First-principles data

the gas-phase dissociation MoCl(OH)⁻ → Mo(OH) + Cl⁻ | ωB97M-V//ωB97X-D3(BJ) (remark: not checked against measurements) | fragmentation energy at 0 K 2.11 eV
gas-phase bond cleavage in InF(OH)⁻ yielding In(OH) + F⁻ | ωB97M-V//ωB97X-D3(BJ) (remark: not checked against measurements) | fragmentation energy at 0 K 2.31 eV
the gas-phase dissociation EtSH⁻ (in loosely held pieces) → C2H5⁻ + SH, parent molecule: ethanethiol | ωB97M-V//ωB97X-D3(BJ) (remark: not checked against measurements; the ion is at best metastable) | fragmentation energy at 0 K 2.69 eV
gas-phase bond cleavage in PF₂Cl⁻ yielding PF₂ + Cl⁻ | ωB97M-V//ωB97X-D3(BJ) (remark: not checked against measurements) | fragmentation energy at 0 K 0.73 eV
the gas-phase dissociation ZnEt(OSiMe3)⁺ → ZnEt + OSiMe3⁺ (rearranged) | ωB97M-V//ωB97X-D3(BJ) (remark: not checked against measurements) | fragmentation energy at 0 K 1.78 eV
removal of one neutral NH₃ fragment from the free Co(CO)₂(NO)(NH₃)⁻ ion to leave Co(CO)₂(NO)⁻ | ωB97M-V//ωB97X-D3(BJ) (remark: not checked against measurements; spin-contaminated; the ion is at best metastable) | fragmentation energy at 0 K -0.30 eV
gas-phase dissociation GeMe3Cl⁺ → GeMe2Cl + CH3⁺ | ωB97M-V//ωB97X-D3(BJ) (remark: not checked against measurements) | fragmentation energy at 0 K 3.62 eV
the gas-phase dissociation PbOCl⁻ → PbCl + O⁻ | ωB97M-V//ωB97X-D3(BJ) (remark: not checked against measurements) | fragmentation energy at 0 K 4.13 eV
CrOBr⁺ → Br⁺ + CrO in the gas phase | ωB97M-V//ωB97X-D3(BJ) (remark: not checked against measurements; a ground state's spin is unsure) | fragmentation energy at 0 K 6.17 eV
bond cleavage in gaseous BBrI⁻ yielding BI⁻ and a neutral Br atom | ωB97M-V//ωB97X-D3(BJ) (remark: not checked against measurements) | fragmentation energy at 0 K 4.11 eV
the gas-phase dissociation GeH2F⁻ → GeH2 + F⁻ | ωB97M-V//ωB97X-D3(BJ) (remark: not checked against measurements) | fragmentation energy at 0 K 2.86 eV
gas-phase dissociation SiF(OEt)⁺ → Si(OEt) + F⁺ | ωB97M-V//ωB97X-D3(BJ) (remark: not checked against measurements) | fragmentation energy at 0 K 14.61 eV
the gas-phase dissociation Rh(C5Me5)(CO)2⁻ → Rh(CO)2 + C5Me5⁻ | ωB97M-V//ωB97X-D3(BJ) (remark: not checked against measurements) | fragmentation energy at 0 K 2.67 eV
Br atom loss from the rearranged gas-phase CClBrI₂⁺ ion to give CClI₂⁺ | ωB97M-V//ωB97X-D3(BJ) (remark: not checked against measurements) | fragmentation energy at 0 K 0.61 eV
gas-phase elimination of atomic fluorine from OsO₂F₂⁺ yielding OsO₂F⁺ | ωB97M-V//ωB97X-D3(BJ) (remark: not checked against measurements) | fragmentation energy at 0 K 3.06 eV
bond cleavage in gaseous GaCl₂(AsH₃)⁻ yielding GaCl(AsH₃)⁻ and a neutral Cl atom | ωB97M-V//ωB97X-D3(BJ) (remark: not checked against measurements) | fragmentation energy at 0 K 4.92 eV
gas-phase bond cleavage in SO₂⁻ yielding SO + O⁻ | ωB97M-V//ωB97X-D3(BJ) (remark: not checked against measurements) | fragmentation energy at 0 K 5.21 eV
gas-phase dissociation MoH2F3⁺ (rearranged) → MoH2F2⁺ (rearranged) + F | ωB97M-V//ωB97X-D3(BJ) (remark: not checked against measurements) | fragmentation energy at 0 K 4.42 eV
unimolecular decomposition FeI⁻ → Fe⁻ + I in vacuum | ωB97M-V//ωB97X-D3(BJ) (remark: not checked against measurements; includes a large, rough spin-orbit shift) | fragmentation energy at 0 K 3.74 eV
gas-phase dissociation Sn(nBu)Cl2⁻ → Sn(nBu)Cl + Cl⁻ | ωB97M-V//ωB97X-D3(BJ) (remark: not checked against measurements) | fragmentation energy at 0 K 2.07 eV
the gas-phase dissociation Pb(OH)⁺ → Pb + OH⁺ | ωB97M-V//ωB97X-D3(BJ) (remark: not checked against measurements; an atom's spin-orbit lowering may be too small) | fragmentation energy at 0 K 8.83 eV
gas-phase dissociation PGMEA⁻ (in loosely held pieces) → CH3OCH2CH(O)CH3 + CH3CO⁻, parent molecule: 1-methoxy-2-propyl acetate | ωB97M-V//ωB97X-D3(BJ) (remark: not checked against measurements; the ion is at best metastable) | fragmentation energy at 0 K 3.65 eV
gas-phase dissociation AuMe(CNMe)⁺ → Au(CNMe) + CH3⁺, CNMe: methyl isocyanide | ωB97M-V//ωB97X-D3(BJ) (remark: not checked against measurements) | fragmentation energy at 0 K 5.03 eV
fragmentation of gas-phase BH₂(OH₂)⁺ to H₂O⁺ and neutral BH₂ | ωB97M-V//ωB97X-D3(BJ) (remark: not checked against measurements) | fragmentation energy at 0 K 7.53 eV